Simulation summary

With PBEsol ΔSCF on r²SCAN+rVV10 geometries, we obtain for a Si atom (bonded to H and 3 C) of intact adsorbed SiHMe3 on fluorinated m-HfO2(-111) at a coverage of 18.3 F atoms nm⁻² (coverage 0.76 per nm²) (remark: its lab check passed, but had no case like this; the surface is metastable, as it has a lower form; a bond of the surface opens) a Si 2p3/2 BE (vs. E_vac of the adsorbate-free surface, one-point calibration to experiment) of 106.35 eV.